Computed values

Task: estimate the r2SCAN on r2SCAN+rVV10 geometries result for a Pt atom (bonded to 5 C, and to O of the surface) of intact adsorbed Pt(MeCp)Me3 on O-precovered Ru(0001) (0.25 ML, hcp sites, 2×2) (coverage 0.99 per nm²) (remark: partly dissociated, with a bond stretched by over 18%).
Answer: ground-state q_Bader(Pt) 0.50 e, Bader charge of Pt with the core hole (hole charge included) 0.44 e and core-hole-induced increase in the adsorbate's Bader electron count (overestimates CT) 0.89